wurtzite gallium nitride in P6₃mc, Ga-vacancy-assisted migration of Ga-site Be, path: the lowest for long-range travel within one plane, charge -4 by PBEsol (remark: the pair may not be bound; not checked against measurements) → diffusion energy barrier 1.99 eV
proton bound to O at the head-to-tail 90° domain wall on (101) in tetragonal PbTiO3, q = +1, defect at (x, y, z) = (0.5, 0, 0.5) in the nonpolar parent cell, 1 defect/89 Å² of DW by r2SCAN+rVV10 (remark: not checked against measurements; the periodic cell distorts the wall's potential step; uncorrected for its images' field, which can attract the wall) → E_bind (defect–wall, positive when attractive) 0.110 eV, absolute difference in defect energy between the two domains 0.000 eV
m-HfO₂(1̄11), initially bare, θ(HBr) = 5.3 nm⁻², removal of one surface atom as HfBr4(g), 1.31 nm^2 surface supercell by RPBE//r2SCAN+rVV10 (remark: not checked against measurements; a rebuilt layer, which a real surface needn't reach; an upper bound) → energy of removal at the most favourable site found, using surface ligands where any are needed 1.18 eV
the reaction Al(CH3)3* + MoF6* → Al(CH3)3F* + MoF5* on Mo(110) by r2SCAN+rVV10//rev-vdW-DF2 (remark: the same calculation in rev-vdW-DF2 missed its lab check; an adsorbed state has a lower form, perhaps behind a barrier; only an estimate, as no saddle converged; the top lies below the separated reactants or products) → barrier height from the separately adsorbed reactants -0.55 eV
amorphous multicomponent oxide with In, Ga and Zn cations in a mole ratio of 1:2:1, O atom (bonded to 1 In and 2 Ga; 3.98 Å from the defect) at an O vacancy holding one H (charge -1; as H on metal; the missing O was bonded to 1 In, 2 Ga and 1 Zn; nearest metals Ga at 1.6 Å, In at 1.8 Å, Ga at 2.1 Å, Zn at 2.6 Å and Zn at 3.6 Å) by r2SCAN (remark: such values missed their lab check; a learned potential made the glass; metals trap two of the electrons, and in HSE06 such forms are almost never as stable as charge +1) → ¹⁷O quadrupole coupling C_Q (eQV_zz/h) 5.49 MHz, EFG asymmetry parameter η 0.56
gas-phase ion-pair formation e⁻ + InMe3(NMe3) → InMe2(NMe3)⁺ + CH3⁻ + e⁻ by r2SCAN-D4//ωB97X-D3(BJ) (remark: not checked against measurements) → 0 K thermochemical limit for the reaction 7.68 eV
unsupported 2-cation-layer ZrO₂ (110) slab cleaved from the tetragonal P42/nmc phase, symmetry-restricted bare slab, Miller indices for a 3.6 × 3.6 × 5.2 Å cell by r2SCAN+rVV10 (remark: not checked against measurements; keeps its phase only while its symmetry is held) → tensile surface stress along the 5.08 Å in-plane lattice vector (compression negative) 3.61 N/m, tension-positive surface stress at right angles to the cell's 5.08 Å side 0.45 N/m, absolute shear surface stress along the 5.08 Å lattice vector 0.00 N/m
gas-phase ion-pair dissociation e⁻ + MoClBr₄ → MoClBr₃⁺ + Br⁻ + e⁻ by ωB97M-V//ωB97X-D3(BJ) (remark: not checked against measurements) → 0 K thermochemical limit for the reaction 6.45 eV
Ru(0001) with 6.0 Cl/nm² on the terrace, etch step *RuO3 + *Cl → RuO3Cl(g) (the Ru is an adatom, and takes Cl from the terrace), 1.01 nm^2 surface supercell by rev-vdW-DF2//r2SCAN+rVV10 (remark: not checked against measurements; a higher saddle may lie on the way; the open-shell product is less sure; the saddle may be that of another motion) → overall barrier including desorption (largest rise from any state to a later one) 4.96 eV
body-centered cubic niobium, Nb vacancy diffusion, path: a nearest-neighbour hop by RPBE (remark: an unconfirmed saddle) → diffusion energy barrier 0.44 eV
Cu monomer on Ta(110) with a quarter of the first-layer atoms replaced by Ge by transition-state theory on r2SCAN+rVV10 (remark: not checked against measurements; a lower site may have been missed; the clean slab's structure differs between functionals; the added element's arrangement is assumed; the prefactor is assumed, and may be tenfold off) → site-exchange rate per path with a top-layer atom, 25 °C 38000 s⁻¹, site-exchange rate per path with a top-layer atom, 100 °C 1.5e+06 s⁻¹, site-exchange rate per path with a top-layer atom, 250 °C 1e+08 s⁻¹, site-exchange rate per path with a top-layer atom, 400 °C 1.1e+09 s⁻¹
the gas-phase reaction MgCl(NEt2) → MgCl + NEt2 by PBE0-D3(BJ) → Mg-N bond distance to the departing ligand in the reactant complex 1.894 Å, total bond order to the leaving ligand (Wiberg-Mayer analysis) 0.40, relaxed force constant of the cleaved bond, before cleavage 267 N/m, Bader charge of the leaving ligand in the reactant -0.82 e, ΔE_elec for dissociation into unrelaxed fragments 284 kJ/mol
the gas-phase dissociative electron attachment e⁻ + RuBr(CO)3 → Ru(CO)3⁻ + Br by PBE0-D3(BJ)//ωB97X-D3(BJ) (remark: not checked against measurements) → 0 K thermochemical limit for the reaction 1.25 eV
ZrO₂, polar orthorhombic Pca21 structure, O sublattice 6.25% vacant with no charge compensation, zero external stress, Zr₃₂O₆₀ periodic cell, one domain, index 1 for the long axis and 3 for the polar axis, pointing along P relative to fluorite by r2SCAN (remark: not checked against measurements) → 33 component of the piezoelectric stress tensor e -2.20 C/m2, 31 component of the piezoelectric stress tensor e -1.48 C/m2, 32 component of the piezoelectric stress tensor e -1.71 C/m2, 15 component of the piezoelectric stress tensor e -0.22 C/m2, 24 component of the piezoelectric stress tensor e 0.69 C/m2
the reaction Ta(NH3)Cl4* → TaCl4* + NH3* on N-terminated ε-TaN(10-11) by rev-vdW-DF2 → Ta-N bond length in the transition state (breaking bond) 3.24 Å, magnitude of the imaginary vibrational wavenumber at the saddle point, slab kept rigid 160 1/cm, Bader charge on the adsorbate in the transition state (net) -0.65 e, ZPE difference between transition state and initial state -0.07 eV
TiN(111), with a full layer of O in the places of the next N, after adsorbing 6.5 F per nm², removal of one surface atom as TiF2(g), 0.93 nm^2 surface supercell by rev-vdW-DF2//r2SCAN+rVV10 (remark: not checked against measurements; a rebuilt layer, which a real surface needn't reach; an upper bound) → energy of removal at the most favourable site found, using surface ligands where any are needed 5.57 eV
amorphous form of InGaZnO₄, Ga atom (bonded to 5 O; 2.75 Å from the defect) at an O vacancy holding one H (charge -1; as H on metal; the missing O was bonded to 1 In, 1 Ga and 1 Zn; nearest metals In at 1.9 Å, Ga at 2.1 Å, Zn at 2.1 Å, Ga at 2.8 Å and Ga at 3.2 Å) by LAK on r2SCAN geometries (remark: such values missed their lab check; a learned potential made the glass; it may ionize in a larger cell; metals trap two of the electrons, and in HSE06 such forms are almost never as stable as charge +1) → ⁷¹Ga quadrupolar coupling constant C_Q 18.9 MHz
amorphous In-Ga mixed oxide with a molar In-to-Ga ratio of 1:1, O atom (bonded to 2 In and 1 Ga at 1.80 to 2.22 Å), quenched structure 4, no defects by LAK on r2SCAN geometries (remark: such values missed their lab check; a learned potential made the glass) → ¹⁷O quadrupole coupling C_Q (eQV_zz/h) 4.46 MHz
HfO₂ in the tetragonal P42/nmc structure with Ca replacing 9.38% of the cations, charge-balanced by vacancies on 4.69% of the O sites, unstressed, disorder represented by a single Hf₂₉Ca₃O₆₁ quasirandom cell by LDA (remark: the same calculation in r2SCAN+rVV10 missed its lab check; the tetragonal cell is distorted, and is tetragonal only on average; the cell is held, and may deform if free; nearer to cubic than to tetragonal) → mean static k value at fixed strain 25.9, lowest principal static κ at fixed strain 22.2, intermediate principal clamped static permittivity ε^S 25.3, highest principal static k value at fixed strain 30.1
gaseous TiCl3(NHEt) by PBE0-D3(BJ) → closest Ti-Cl separation between the central atom and its ligands 2.184 Å, maximum Ti-Cl distance between the central atom and its ligands 2.199 Å, d_Ti-N (central atom-ligand bond) 1.826 Å, IAO charge on the central Ti 1.24 e, Bader charge of the central Ti atom 2.08 e
SiH4 adsorbed on bare TaC(100), coverage 0.78 per nm², intact by rev-vdW-DF2 (remark: the same calculation in r2SCAN+rVV10 missed its lab check) → E_ads (negative for stable adsorption) -0.93 eV
V_O-2H complex in a-GaZnO with Ga:Zn = 1:2, averaged over sites, Fermi level at EC, chemical potentials from ½O₂ and ½H₂ by HSE06 (relaxed in HSE06) (remark: a learned potential made the glass; not checked against measurements) → energy of formation for charge state +2 3.75 eV, energy of formation for charge state 0 3.63 eV
C in Fd-3m, V on C's site, charge +1, V relaxed off the site by PBEsol (partly with r2SCAN force constants) + T-matrix (remark: not checked against measurements; from a small supercell, whose images affect the defect strongly) → frequency of resonant phonon scattering 9.2 THz
boron nitride (BN) in F4̄3m, (111)[11̄0] shear loading, all other σij = 0 by r2SCAN → minimum B–N distance at maximum stress among atoms that are neighbors in the unstrained crystal 1.49 Å, d_max(B–N) at peak stress over pairs that are neighbors at zero strain 1.69 Å
CH₃CH(a) → CH₃C(a) + H(a) on the Si-terminated (112) face of the tetragonal polymorph of WSi₂ by rev-vdW-DF2 (remark: not checked against measurements; the surface itself rearranges) → ΔrE for separately adsorbed species -0.35 eV
clean (111) surface of rhodium, O atom (in CHO2; bonded to H and C) of reacted HCOOH (split into CHO2 (on Rh) and H (on Rh)), surface concentration Γ = 1.01 nm⁻² by r2SCAN+rVV10 (remark: other products may be lower) → O–H bond length 0.97 Å, O–C bond length 1.33 Å, Δz above the uppermost heavy atom of the adsorbate-free surface 3.0 Å
alpha-aluminum oxide in R3̄c, complex formed by Ge replacing Al and an Al vacancy, charge -1, spin 1/2, about C1 symmetry, nucleus: Al with 6 O at 1.83 to 1.96 Å, 1.87 Å from the atom with the most spin by HSE06 (remark: the isotropic part lacks core polarization) → ²⁷Al isotropic hyperfine coupling constant -24.4 MHz, axial hyperfine coupling constant b of ²⁷Al with A∥ = a + 2b 1.26 MHz
CuI* → Cu* + I* on Al-terminated θ-CuAl₂(001) by harmonic transition-state theory on r2SCAN+rVV10//rev-vdW-DF2 (remark: the same calculation in rev-vdW-DF2 missed its lab check on barriers; the surface itself rearranges; the saddle has no imaginary mode on a rigid slab) → log10 of the reverse rate constant in s⁻¹ at 300 °C, per site at unit coverages 11.3
disilicon dinitride oxide (Si₂N₂O) in Cmc2₁, Mn replacing Si, lowest formation energy configuration for each q by DD-r2SCAN (remark: the supercell may bias an open shell's anisotropy; not checked against measurements) → lowest eigenvalue of the elastic dipole tensor in charge state 0 (positive for lattice expansion) 0.4 eV, middle principal value of the elastic dipole tensor Pij at q = 0 (positive = expands the crystal) 2.4 eV, highest principal component of the elastic dipole tensor, P_max (charge state 0, positive for expansion of the host) 9.2 eV
CO⁺ + ZnCl₂ + 2e⁻ fragmentation channel of gas-phase ZnCl₂(CO) under electron impact by r2SCAN-D4//ωB97X-D3(BJ) (remark: not checked against measurements) → 0 K thermochemical limit for the reaction 14.02 eV
polar orthorhombic (Pca21) ZrO₂ with Yb on 12.5% of the cation sites and compensating vacancies on 3.12% of the O sites, unstressed, disorder represented by a single Zr₂₈Yb₄O₆₂ quasirandom cell by HSE06 (remark: not checked against measurements; the polar phase is strongly distorted; uncertain, as one strain is very soft) → K_VRH 200 GPa, shear modulus (Voigt–Reuss–Hill average) 84 GPa
NH₂/NH-terminated β-Si₃N₄(0001) (6.0 NH₂ nm⁻², 6.0 NH nm⁻²), reaction N-H* + SiMe2(NMe2)2 → N-SiMe(NMe2)2* + CH4 (first ligand exchange), periodic surface cell, 1.50 nm² by ωB97M-V//r2SCAN+rVV10 (remark: r2SCAN+rVV10 missed its lab check on barriers) → energy barrier measured from the adsorbed state 2.71 eV, apparent activation energy (TS relative to the separated reactants) 2.06 eV, Ea,rev (from adsorbed products) 3.46 eV, overall energy barrier including desorption (largest rise from any state to a later one) 2.71 eV